Calculated properties

a-InGaZnO4 obtained at a quenching rate of 3 K ps⁻¹, O atom (bonded to 2 In, 1 Ga and 1 Zn; 2.74 Å from the defect) at an O vacancy (charge 0; the missing O was bonded to 1 In, 1 Ga and 1 Zn; nearest metals Ga at 1.5 Å, Zn at 1.8 Å, In at 1.8 Å, In at 3.4 Å and Zn at 3.4 Å)
functional: DFT-r2SCAN
remark: not checked against measurements; a learned potential made the glass; with the core hole its sign may differ
O 1s binding energy shift in the initial-state approximation, relative to the O mean in the pristine film: 0.28 eV
initial-state O 1s core-level shift (CLS) from the same atom's binding energy in the pristine structure: 0.21 eV

SiMe2(NMe2)2 adsorbed on AlN(0001), with NH2 on three in four of the top Al atoms and NH3 on the rest, molecular adsorption, coverage 1.00 nm⁻²
functional: HSE06-D3//r²SCAN+rVV10
remark: not checked against measurements; the slab has an unscreened polarization field
ΔE_ads (negative means binding): -0.59 eV

IrH(PF3)4 adsorbed on Si-terminated IrSi(011) (axes b < a < c) precovered with 5.1 Cl per nm², 1.57 nm² cell
functional: r²SCAN+rVV10//rev-vdW-DF2
remark: a rough estimate, and no saddle
penetration barrier through the adlayer, relative to the gas-phase molecule: 0.28 eV

the gas-phase reaction LaCp3 + NH3 → LaCp2(NH2) + CpH
functional: r²SCAN-D4//PBE0-D3(BJ)
remark: not checked against measurements; the saddle lies below the separated products; the barrier from the reactants' complex may be much higher
Δ‡H (one step, 298 K, from separated reactants): 71.0 kJ mol⁻¹

NaSi6 (space group Cmcm), relaxed using the r2SCAN functional, a the shortest axis and c the longest
functional: DFT-PBEsol
vF (Fermi-surface average): 7.25 ×10⁵ m/s

amorphous Ta2O5 between TiN(001) electrodes with 5.2 more O per nm², Ta atom (bonded to 5 O at 1.80 to 1.99 Å; 5.1 Å into the amorphous Ta2O5 from the electrode's outer plane) in a stack
functional: DFT-r2SCAN
remark: one small model of the interface
ground-state net Bader charge on the tantalum atom: 2.98 e

fivefold site on the (01-12) surface of GaF3, reaction Ga(OCH3)2* + F* + CH3OH(g) → Ga(OCH3)3* + HF(g) at a top Ga atom (originally bonded to 5 F), surface area of 2.01 nm² per cell
functional: ωB97M-V//r²SCAN+rVV10
remark: not checked against measurements; a state may be metastable
reaction energy of the ligand's uptake: 0.50 eV

methylated amorphous SiO2 with 2.8 Si-CH3/nm² and 1.4 OH/nm² (model of SiOCH), reaction O-H* + hexyne → O-(hexyne·H)* (hexyne = 3-hexyne), A = 1.45 nm² per cell
functional: r²SCAN+rVV10
remark: this method missed its lab check on barriers; one patch of a glass that a learned potential made; the slab may have a lower form
barrier height measured from the adsorbed state: 2.01 eV
transition-state energy referenced to the reactants at infinite separation: 1.25 eV

β-silicon nitride, titanium at an interstitial site
functional: r²SCAN with HSE06 band edges
remark: a lower state may be missing; a further charge may be stable; a charge may not be stable; the carriers may be the host's own
most positive stable charge state: 3 e

amorphous MoO3 with 4.1 OH/nm² (model of the native oxide on Mo), HfCl4 adsorbed on a full inhibitor layer of butanethiol (bound by BuSH + OH* → C4H9S* + H2O; 4.1 per nm²), less one molecule per cell,, A = 1.46 nm², P = 10 Pa
functional: transition-state theory on r²SCAN+rVV10
remark: not checked against measurements; one patch of a glass that a learned potential made; with estimated vibrations
log10 of the equilibrium fractional coverage by the intact molecule at 250 °C, ignoring reactions: -0.9

one Ca atom on free-standing pristine monolayer 1H-TaS2
functional: rev-vdW-DF2
remark: the same calculation in r2SCAN+rVV10 missed its lab check
adsorption energy at the most stable site, relative to the isolated atom (positive = bound): 4.81 eV
transition-state energy relative to the isolated atom, for passage through the sheet: 0.44 eV
relative energy of the deepest site (zero: Ca atom in its bulk): -2.94 eV
saddle-point energy for Ca permeation through the sheet, relative to bulk Ca: 2.31 eV

second transition state in the aqueous cleavage of the Si-Si bond of SiH3-SiH3 (a cluster model of silicon) by water (helped by ethylenediamine), 3 further explicit waters, etchant at 1 mol/L, associative path; at this point: Si-Si breaks
functional: ωB97M-V/SMD//B3LYP-D4
Wiberg bond index (WBI) for the Si-Si bond to the departing group: 0.60
intrinsic atomic orbital partial charge on the central silicon atom: 0.77 e
charge of the departing Si atom in the intrinsic atomic orbital basis: -0.02 e

(0001) plane of graphite, one impact of a neutral 36 eV Ar atom, incident along the normal, aimed at a point 0.1 Å from the highest C atom, on a line that passes 0.10 Å from C at the top and 1.36 Å from C at the top, slab at 0 K, depths below the host's highest atom, negative above it
functional: r²SCAN molecular dynamics
remark: one trajectory, not a mean
projectile depth d(t = 64.4 fs): -0.76 Å
projectile depth d(t = 77.8 fs): -1.43 Å
projectile depth d(t = 88.6 fs): -2.08 Å
projectile depth d(t = 99.2 fs): -2.73 Å

supported Ni_4 cluster on bare MgO(100), most stable structure located, not reacted with the substrate
functional: rev-vdW-DF2
remark: the same calculation in r2SCAN+rVV10 missed its lab check; the program warned about an electronic state
per-atom atomization energy of the supported cluster, to free atoms and the bare surface: 2.86 eV

Ru(0001) (clean) vs. a-SiO2 (4.1 OH nm⁻²), initial uptake of (ethylcyclopentadienyl)(pyrrolyl)ruthenium after the inhibitor bis(dimethylamino)dimethylsilane (100 Pa; a layer with a one-molecule gap in each cell wherever it stays), at 10 Pa precursor
functional: transition-state theory on rev-vdW-DF2//r²SCAN+rVV10 (no better than guessing on published processes)
remark: this method missed its lab check on sticking probabilities; first steps on ideal surfaces, not a film's selectivity; one patch of a glass that a learned potential made; the limits are for a further step that takes 1 s or no time; the slab has a lower form; this approach missed its lab check on selectivity; uptake on Ru(0001) is rough; uptake on SiO2 is rough
lower limit of log10 r_uptake(Ru(0001)) − log10 r_uptake(SiO2) at 150 °C: 8.6
upper limit of log10(R_Ru(0001)/R_SiO2) for uptake at 150 °C: 13.7

CHC* → C2* + H* on Mo(111)
functional: harmonic transition-state theory on r²SCAN+rVV10//rev-vdW-DF2
remark: the same calculation in rev-vdW-DF2 missed its lab check on barriers
log10 of the rate constant of the forward reaction in s⁻¹ at 200 °C: 9.4
log10 of the rate constant of the forward reaction in s⁻¹ at 300 °C: 10.1
log10 of the rate constant of the forward reaction in s⁻¹ at 400 °C: 10.6
log10 of the reverse rate coefficient in s⁻¹ per surface site at 300 °C, for unit coverages of the reacting species: 5.8

the gas-phase dissociation CH3CCl3⁺ (in loosely held pieces) → CH3CCl2 + Cl⁺, parent molecule: 1,1,1-trichloroethane
functional: ωB97M-V//ωB97X-D3(BJ)
remark: not checked against measurements
D(0 K): 5.58 eV

ZnO (P63mc) with Mo on 6.25% of the Zn sites (2.6×10²¹ cm⁻³), periodic array of neutral dopants, at the undoped r2SCAN lattice, no spin-orbit coupling
functional: HSE06 on r²SCAN geometries
remark: not checked against measurements
theoretical host bandgap before doping: 2.514 eV

cobalt at the coincidence interface joining Cu(111) to bcc Ta(110), A = 0.78 nm² per solute, coincidence lattice of 14:10 surface meshes, azimuthal rotation 10.2°, Ta strained by 3.1% and -2.7%
functional: DFT-r2SCAN
remark: this method missed its lab check; an idealized interface, with no sites tried inside the Ta; the conductor would break within itself first
ΔW_sep per solute atom (Rice-Wang), solute on the Ta fracture surface, negative for embrittlement: 0.01 eV
change in work of separation per area for cleavage that leaves the solute on tantalum: 0.00 J/m^2

monoclinic hafnia, tungsten dopant on a hafnium site, charge +1, spin 1/2, about C1 symmetry, nucleus: Hf with 7 O at 2.04 to 2.23 Å, 3.42 Å from the atom with the most spin
functional: DFT-HSE06
Voronoi spin population of the atom: 0.006 electrons
s contribution to the site's PAW-sphere spin magnetisation: 0.001 electrons
p-projected spin magnetization within the atom's PAW sphere: 0.001 electrons
integrated d spin density inside the atomic PAW sphere: 0.004 electrons

wurtzite GaN with B on 8.33% of the cation sites, (0001) film at -3% biaxial strain, one quasi-random Ga44B4N48 cell, single domain
functional: DFT-PBEsol
remark: not checked against measurements; functionals disagree widely
piezoelectric coefficient e33: 0.18 C m⁻²

amorphous indium-zinc oxide (1:3 In:Zn), O atom (bonded to 1 In and 3 Zn; 2.73 Å from the defect) (the higher in coupling of 2 such) at an O vacancy holding two H (charge 0; as two H on metals; the missing O was bonded to 2 In and 2 Zn; nearest metals Zn at 1.9 Å, Zn at 2.3 Å, In at 2.4 Å, In at 2.6 Å and Zn at 2.7 Å)
functional: DFT-r2SCAN
remark: such values missed their lab check; a learned potential made the glass; includes a lasting rearrangement of the glass
¹⁷O quadrupole coupling constant (C_Q): 1.20 MHz
η (EFG): 0.55

lone molybdenum adatom on a pseudomorphic Co monolayer film on Rh(111)
functional: transition-state theory on r²SCAN+rVV10 with PBEsol's prefactor
remark: not checked against measurements; a lower route may have been missed; the adatom is metastable, as it's lower once it enters or rearranges the surface; it's partly embedded in the top layer; the added element's arrangement is assumed
jump rate per path along the easiest diffusion direction at 25 °C: 0.36 s⁻¹
jump rate per path along the easiest diffusion direction at 100 °C: 150 s⁻¹
jump rate per path along the easiest diffusion direction at 250 °C: 140000 s⁻¹
jump rate per path along the easiest diffusion direction at 400 °C: 6.1e+06 s⁻¹

the gas-phase abstraction B(CH3)3 + H → B(CH2)(CH3)2 + H2
functional: PBE0-D3(BJ)//ωB97X-D3(BJ)
remark: the same calculation in ωB97M-V missed its lab check on activation energies
ΔH‡(298 K) relative to separated reactants on the doublet surface: 11.3 kJ mol⁻¹

4H-SiC (space group P63mc), interstitial Fe, 4H polytype, charge 0, spin 1, about C3v symmetry, nucleus: Fe with 4 C at 1.83 to 2.05 Å and 6 Si at 2.21 to 2.33 Å, part of the defect and with the most spin
functional: PBEsol on HSE06 geometries
remark: transition-metal guests' couplings missed their lab check; the orbital term is left out, and may be large
isotropic hyperfine constant a of iron-57: -10.4 MHz
anisotropic ⁵⁷Fe hyperfine coupling constant b (A∥ = a + 2b): 3.77 MHz

the Σ11 (110) twist grain boundary in bcc W
functional: DFT-r2SCAN
remark: this method missed its lab check
grain boundary energy: 1.447 J/m^2
ΔV/A: 0.13 Å

pristine (100) surface of TiN, reaction Mo(NtBu)2(NMe2)2 → Mo(NtBu)2(NMe2)* + NMe2* (Mo(NtBu)2(NMe2)2 = bis(tert-butylimido)bis(dimethylamido)molybdenum) at a full inhibitor layer of aniline (bound by aniline → C6H6N* + ½ H2; 4.5 per nm²), A = 1.78 nm², P = 10 Pa
functional: transition-state theory on optB88-vdW//r²SCAN+rVV10
remark: not checked against measurements; from a constrained structure, not a true saddle; its electronic state is in doubt; with estimated vibrations
Arrhenius activation energy at 250 °C, relative to the adsorbed state: 5.44 eV
log10 of the surface reaction rate constant relative to the adsorbed state, k in s⁻¹, T = 250 °C: -43.8

α-Al2O3(0001), hydroxylated, 15.3 bridging OH groups/nm², reaction O-H* + O-Hf(OH)3* → (O)2Hf(OH)2* + H2O (condensation; following O-H* + HfCl4 → O-HfCl3* + HCl and then O-HfCl3* + H2O → O-HfCl2(OH)* + HCl and then O-HfCl2(OH)* + H2O → O-HfCl(OH)2* + HCl and then O-HfCl(OH)2* + H2O → O-Hf(OH)3* + HCl; the grafted Hf is bonded to one O and two OH of the surface), A = 1.37 nm² per surface cell
functional: transition-state theory on rev-vdW-DF2//r²SCAN+rVV10
remark: not checked against measurements; the products lie above the transition state
base-10 logarithm of the barrier-crossing rate constant in s⁻¹ at 100 °C: 6.7
base-10 logarithm of the barrier-crossing rate constant in s⁻¹ at 200 °C: 8.1
base-10 logarithm of the barrier-crossing rate constant in s⁻¹ at 300 °C: 8.9
base-10 logarithm of the barrier-crossing rate constant in s⁻¹ at 400 °C: 9.5

the reaction Ta(HCl)(NH2)Cl* → Ta(NH2)Cl* + HCl* on N-terminated ε-TaN(10-11)
functional: harmonic transition-state theory on rev-vdW-DF2
remark: this method missed its lab check on barriers; a reactant or product has no intact minimum; further bonds break past the saddle
log10 of the rate constant of the forward reaction in s⁻¹ at 200 °C: 7.0
log10 of the rate constant of the forward reaction in s⁻¹ at 300 °C: 8.0
log10 of the rate constant of the forward reaction in s⁻¹ at 400 °C: 8.7

Si dangling bond back-bonded to two Si and one O near the SiO2/Si(001) interface, 1.2 Å into the Si from interface 1, total charge 0, reaction: Si• + HCl → Si-Cl + H
functional: DFT-r2SCAN
remark: one path at one site in one model; the released atom ends up bonded, not free; an end point may not be fully relaxed; the path dips below its start; the path dips below its end; not checked against measurements
EFS − EIS: -0.95 eV

gas-phase reaction Mg(OMe)2 → MgH(OMe) + HCHO
functional: r²SCAN-D4//PBE0-D3(BJ)
remark: not checked against measurements; the saddle lies below the separated products
enthalpy of activation, ΔH‡, at T = 298 K for one step: 161.0 kJ mol⁻¹

zirconium trialuminide (ZrAl3) (space group I4/mmm), (001) slab, outer planes as cut: Zr/Al/Al2/Al at depths of 0.0/0.1/2.3/4.4 Å, axes: 4.0 × 4.0 × 17.3 Å
functional: optB88-vdW//rev-vdW-DF2
remark: not checked against measurements
vacuum work function: 4.21 eV
experimental value: ZrAl3 (phase not stated): work function 3.31 eV (1400 K, approximate)